{"compound": "aqueous-phase Si–C scission by HF in the SiF3-CH2CH2SiH3 cluster model of SiC or SiCO", "system": "explicit solvation by 3 further H2O, 1 mol dm⁻³ etchant, by an associative mechanism", "method": "ωB97M-V/C-PCM//B3LYP-D4", "remark": "this method missed its lab check", "Gibbs energy barrier at 25 °C (largest rise from the reactants or any minimum reached first) [kJ/mol]": 145.1, "log10 of the Eyring rate per bond in s⁻¹ (25 °C, 1 mol/L of etchant)": -12.6}
{"compound": "amorphous SiO2 surface with OH at an areal density of 4.1 nm⁻²", "system": "surface O atom (bonded to H and Si, and to Mg of the adsorbate; 0.4 Å below the adsorbate-free surface's top heavy atom; one of 2 alike) beside intact adsorbed MgCp2, θ = 0.69 nm⁻²", "method": "PBEsol ΔSCF on r2SCAN+rVV10 geometries", "remark": "its lab check passed, but had no case like this; one small patch, and a learned potential made the glass; the surface is metastable, as it has a lower form; partly dissociated, with a bond stretched by over 18%", "core-level O 1s binding energy (from the vacuum level of the adsorbate-free surface, calibrated to one measured line) [eV]": 538.31, "core-level O 1s binding-energy shift (relative to the substrate's own line) [eV]": 0.15}
{"compound": "hydroxylated β-Ga2O3(010), with 5.8 terminal OH and 5.8 bridging OH per nm²", "system": "surface Ga atom (bonded to 4 O, and to N of the adsorbate; 1.9 Å below the adsorbate-free surface's top heavy atom) beside the adsorbed product of the step O-Sn(NMe2)3* + H2O → O-Sn(NMe2)2(OH)* + HNMe2 (earlier: Sn(NMe2)4 binds at O-H and loses NMe2 as HNMe2), coverage 0.73 per nm²", "method": "r2SCAN ΔSCF on r2SCAN+rVV10 geometries", "remark": "its lab check passed, but had no case like this; its calibration, in a metal, may not carry over; the product may have lower forms", "core-level Ga 2p3/2 binding energy (from the vacuum level of the adsorbate-free surface, calibrated to one measured line) [eV]": 1122.54}
{"compound": "all-amorphous Al2O3-on-InGaZn4O7 stack", "system": "Zn atom (bonded to 3 O at 1.86 to 1.91 Å; 3.0 Å from the defect's centre; 1.6 Å into the amorphous InGaZn4O7 from the interface) at an O vacancy with added S (charge +6; 0.9 Å into the amorphous Al2O3 from the interface) in a stack", "method": "PBEsol ΔSCF on HSE06 geometries", "remark": "atoms' shifts narrowly missed their lab check; one small model of the interface; includes a wider rearrangement of the stack; an unsure alignment; atoms move off their sites; the passivant doesn't stay bonded at the defect", "core-level Zn 2p binding-energy shift (relative to the mean line inside the amorphous InGaZn4O7 without the defect) [eV]": 1.55, "initial-state part of the Zn 2p shift (relative to the mean line inside the amorphous InGaZn4O7 without the defect) [eV]": 1.75, "final-state (screening) part of the Zn 2p shift (relative to the mean line inside the amorphous InGaZn4O7 without the defect) [eV]": -0.20}
{"compound": "reaction Ru(CH2CHCH2)2(cod)* → Ru(CH2CHCH2)2* + cod* on Ru(0001) precovered with 1.9 CH2CHCH2 per nm²", "system": "1.59 nm² cell, cod: 1,5-cyclooctadiene", "method": "RPBE//rev-vdW-DF2", "remark": "DFT didn't follow the whole path; the saddle is mainly another motion than the bond's breaking; the clean surface's value is doubtful", "energy of the transition state less that on the clean surface, both relative to the gas [eV]": 1.03}
{"compound": "CuAu-I ordered InGaAs2", "space_group": "P-4m2", "system": "Au on Ga's site, net spin 0 μB at charge 0 and 1 μB at charge -1", "method": "DD-r2SCAN", "remark": "the spin is unsure", "transition level above valence band (0/-1) [eV]": 0.33, "transition level below conduction band (0/-1) [eV]": 0.32}
{"compound": "the reaction Al(Me-amd)(CH3)* → Al(CH3)* + Me-amd* on Al/Cu-terminated η2-CuAl(001) (axes b < c < a)", "system": "Me-amd: N,N'-dimethylacetamidinate", "method": "r2SCAN+rVV10//rev-vdW-DF2", "remark": "the same calculation in rev-vdW-DF2 missed its lab check; the saddle has no imaginary mode on a rigid slab", "activation barrier from the adsorbed reactant [eV]": 1.12}
{"compound": "aminated (001) surface of monoclinic HfO2 with 3.8 bridging NH2 and 3.8 bridging OH groups per nm²", "system": "surface Hf atom (bonded to 5 O and N, and to N of the adsorbate; 1.1 Å below the adsorbate-free surface's top heavy atom) beside intact adsorbed Hf(NMe2)4, θ = 0.95 nm⁻²", "method": "r2SCAN ΔSCF on r2SCAN+rVV10 geometries", "remark": "its lab check passed, but had no case like this; the surface is metastable, as it has a lower form; its calibration, in a metal, may not carry over; at best metastable, as a reacted form is lower; less sure, as electrons probably drifted into a level that the hole pulls down; less sure for a transition metal in a compound", "core-level Hf 4f7/2 binding energy (from the vacuum level of the adsorbate-free surface, calibrated to one measured line) [eV]": 20.71}
{"compound": "cubic Sc2O3", "space_group": "Ia-3", "system": "Zr on Sc's site next to a vacancy of O, in its lowest form at each charge", "method": "HSE06 hybrid DFT", "remark": "its two charges lie on unlike sites or axes; not checked against measurements", "transition level above valence band (+1/0) [eV]": 4.88, "pressure coefficient of the transition level's height above the valence band (+1/0) [meV/GPa]": 2, "pressure coefficient of the transition level's depth below the conduction band (+1/0) [meV/GPa]": 6}
{"compound": "Al(CH3)2Cl adsorbed on the Al-terminated Al3Ti(110) surface pre-covered by 6.4 I nm⁻²", "system": "periodic surface cell of 1.4 square nanometres", "method": "r2SCAN+rVV10//rev-vdW-DF2", "remark": "the same calculation in rev-vdW-DF2 missed its lab check on clean surfaces; the surface itself rearranges; the layer rearranges into a lower form than its reference; an adsorbed state may be short-lived; an adsorbate has partly split; it binds differently on the clean surface", "change in adsorption energy from the clean surface (positive if weaker) [eV]": 0.51}
{"compound": "(0001) surface of β-Si3N4 bearing 6.0 NH2 and 6.0 NH per nm², with 6.0 NH2 per nm² replaced by Cl", "system": "one impact of a neutral 25 eV Ar atom, along the normal, straight-in line passing 0.08 Å from H (z = +0.7 Å) and 0.49 Å from N (z = −0.1 Å), z from the top, slab at 0 K", "method": "r2SCAN molecular dynamics", "remark": "not checked against measurements; one trajectory, not a mean", "kinetic energy of the reflected Ar [eV]": 3.68, "share of its energy that the reflected Ar keeps [%]": 14.7, "exit angle of the reflected Ar (from the normal) [degrees]": 9, "scattering angle of the reflected Ar (from its incident direction) [degrees]": 171}
{"compound": "tungsten (110) (clean starting surface, added fluorine coverage 3.5 nm⁻²)", "system": "recoil ejection of WF from the surface, WF incl. shared ligands, outward surface-normal recoil of 11.69 eV (one trajectory), 10 W-W and 1 F-W surface bonds, W 1.57 Å below the top atom, 0.85 nm² cell, 0 K", "method": "r2SCAN molecular dynamics", "gain in potential energy (at 177.03 fs) [eV]": 10.04, "gain in potential energy (at 239.14 fs) [eV]": 10.19}
{"compound": "aqueous cleavage of the Si-N bond of Si(SiH3)3-NHSiH3 (a cluster model of silicon-rich nitride) by F⁻", "system": "explicit solvation by 3 further H2O, 1 mol dm⁻³ etchant, by an associative mechanism", "method": "ωB97M-V/SMD//B3LYP-D4", "remark": "this method missed its lab check", "electronic energy of the reactant complex relative to the separated reactants [kJ/mol]": -31.3, "electronic energy of the first transition state relative to the separated reactants (Si-F forms) [kJ/mol]": -20.2, "electronic energy of the first intermediate relative to the separated reactants (adduct) [kJ/mol]": -37.1, "electronic energy of the second transition state relative to the separated reactants (H transfer) [kJ/mol]": 10.9, "electronic energy of the second intermediate relative to the separated reactants (adduct) [kJ/mol]": 4.3}
{"compound": "tetragonal diplatinum silicide", "space_group": "No. 139", "system": "suspended 0.46 nm diameter [110]-oriented nanowire, 6-atom Pt4Si2 repeat unit", "method": "r2SCAN meta-GGA", "remark": "partly reconstructed from the ideal cut; another spin state competes", "density of states at the Fermi level [states/(eV atom)]": 0.430}
{"compound": "amorphous Ga-Zn oxide (Ga:Zn = 1:1)", "system": "Ga atom (bonded to 4 O; 3.84 Å from the defect) at an O vacancy (charge +2; the missing O was bonded to 2 Ga and 1 Zn; nearest metals Zn at 2.5 Å, Ga at 2.9 Å, Ga at 2.9 Å, Zn at 2.9 Å and Ga at 3.1 Å)", "method": "r2SCAN meta-GGA", "remark": "not checked against measurements; a learned potential made the glass; includes a lasting rearrangement of the glass; without the cell's charged background, about 0.2 eV higher per unit of positive charge; with the core hole its sign may differ", "initial-state Ga 1s binding-energy shift (relative to its element's mean in the defect-free film) [eV]": -0.30, "initial-state Ga 1s binding-energy shift (relative to the same atom without the defect) [eV]": -0.08}
{"compound": "individual Pd adatom at the Hf(0001) B-step with triangular microfacets", "method": "transition-state theory on PBEsol", "remark": "the same calculation in r2SCAN+rVV10 missed its lab check on barriers", "rate per path of hopping along the step's foot (25 °C) [s⁻¹]": 1e+10, "rate per path of hopping along the step's foot (100 °C) [s⁻¹]": 2.6e+10}
{"compound": "CuAu-I Ga0.5Al0.5As", "system": "Ir replacing Ga (Ir_Ga), alloy with an ordered atomic arrangement", "method": "HSE06 hybrid DFT", "remark": "a charge may not be stable", "highest stable charge [e]": 2}
{"compound": "cubic titanium nitride", "space_group": "No. 225", "system": "V_N–C complex, C adjacent to 6 Ti", "method": "r2SCAN meta-GGA", "remark": "rough, from a coarse k-mesh", "relaxation volume [Å³]": 1.7}
{"compound": "Na2Si2O5 (amorphous)", "system": "one H2O molecule, solute at rest in its lowest-energy site in one amorphous cell, centred 1.88 Å from the nearest atom of the solute-free host, minimum solute–host separation r(H–O) = 1.55 Å", "method": "r2SCAN+rVV10", "remark": "a learned potential made the glass; bonds of the glass change; for the intact gas, which may also react with the glass", "harmonic wavenumber of the guest with the glass held still (7th highest mode) [cm-1]": 370, "harmonic wavenumber of the guest with the glass held still (8th highest mode) [cm-1]": 250, "harmonic wavenumber of the guest with the glass held still (9th highest mode) [cm-1]": 170}
{"compound": "a-InGaZnO (In:Ga:Zn = 3:2:1)", "system": "Zn atom (bonded to 4 O; 3.19 Å from the defect) at interstitial H (charge -1; as H on metal; nearest metals In at 1.8 Å, In at 1.9 Å, Ga at 2.9 Å, Ga at 3.0 Å and Ga at 3.1 Å)", "method": "r2SCAN meta-GGA", "remark": "such values missed their lab check; a learned potential made the glass; usually not the lowest form at this charge; includes a lasting rearrangement of the glass; the sign means little, as η is near 1", "quadrupole coupling C_Q of ⁶⁷Zn [MHz]": 18.5, "field-gradient asymmetry η": 0.93}
{"compound": "cubic RuTi", "space_group": "No. 221", "system": "Cd solute, rich limits from the elemental reference phases or the onset of spontaneous vacancy formation, neglecting secondary compound phases", "method": "RPBE on r2SCAN geometries", "remark": "the same calculation in r2SCAN missed its lab check; this route is in doubt", "equilibrium activation energy of diffusion by Ru vacancies, from its most stable site (Ru-rich) [eV]": 8.22, "equilibrium activation energy of diffusion by Ru vacancies, from its most stable site (Ti-rich) [eV]": 4.70}
{"compound": "[WO3(C3H4O3)]2- (solvent: water)", "system": "distorted trigonal bipyramidal, singlet, ligand bound by 1 alcohol O and 1 carboxyl O; ligand, in any protonation state: L-lactate", "method": "ωB97M-V/SMD//B3LYP-D4 with no outer waters", "intrinsic atomic orbital charge on W [e]": 2.00, "intrinsic atomic orbital charge on the L-lactate ligand [e]": -1.30, "mean intrinsic atomic orbital charge per oxo ligand [e]": -0.90}
{"compound": "S_O near the amorphous HfO2/WS2 monolayer heterointerface", "system": "1.3 Å from interface 1 in a-HfO2, coordinated by 3 Hf", "method": "TASK", "remark": "one site in one model; shallow levels aren't counted; includes a wider rearrangement of the stack", "stable charge with the Fermi level at the VBM of monolayer WS2 [e]": 2, "stable charge with the Fermi level at the CBM of monolayer WS2 [e]": 0.00}
{"compound": "trigonal divanadium nitride", "space_group": "No. 162", "system": "Sn replacing N (Sn_N), lowest-energy inequivalent site", "method": "optB86b-vdW on r2SCAN geometries", "remark": "not checked against measurements", "solution energy (against bulk Sn and N2) [eV]": 9.12}